DFT results

Compound, Space group, System, Functional, Remark, Result
Ca2O3Zn, Cc, -, B1WC, -, theoretical bandgap 3.90 eV
ordered Hg0.25Zn0.75S0.25Te0.75, P3m1, -, MS-B86bl, -, ΔE_f -0.36 eV/atom
AlNiTa, Imma, on the lattice of TaAgAl, PBEsol+DMFT, -, largest long-lived d-shell local moment in the paramagnetic state 0.155 Bohr magnetons; maximum instantaneous local moment of a d shell 1.054 Bohr magnetons; ratio of the quasiparticle effective mass to the band mass 1.238
IORb3, Pm-3m, -, N12, -, elastic tensor component C44 9.93 GPa; VRH Poisson's ratio 0.226; longitudinal acoustic velocity (polycrystalline average) 2.856 km s⁻¹; polycrystalline shear wave velocity 1.699 km s⁻¹; Θ_D (elastic) 171.2 K
BrCaO6Tl, P312, -, PBEsol+D3(BJ), doubtful: it includes the strain energy of another functional's geometry, ΔE_f -0.81 eV/atom
Ga5ScZn, P4/mmm, -, HISS, -, volume per atom 17.7 Å3/atom
C4Hf2MoV, Pmmm, -, LDA, -, mean density of states in a window of roughly ±0.2 eV centred on E_F 0.445 states/eV per atom
Ga4AlN2As3, R3m, +0.5% biaxial strain in the (0001) plane, HSE06, -, theoretical bandgap 0.00 eV
CuPt-type GaAs0.5Sb0.5, -, -, PBEsol, -, volume per atom 25.6 Å3/atom
Ge2TiV2W, P4mm, -, PBEsol+DMFT, -, largest long-lived d-shell local moment in the paramagnetic state 0.124 Bohr magnetons; maximum instantaneous local moment of a d shell 1.815 Bohr magnetons; ratio of the quasiparticle effective mass to the band mass 1.165
ordered Ag2AuTa0.5Nb0.5S4, P-4m2, -, r2SCAN, -, volume per atom 27.3 Å3/atom
wolframite nickel tungsten oxide, -, "+1.5% biaxial strain in the (010) plane, other dimensions held", optB88-vdW, not the ground state, magnetic moment 0.33 μB per atom